Simulation summary

orthorhombic Ba3Zn2O5 (No. 71) by DFT (r2SCAN) => ΔH_f -2.21 eV atom⁻¹